Computed values

Task: estimate the r²SCAN+rVV10 result for ScPt6Sb [P4/mmm].
Answer: heat of formation -0.7 eV/atom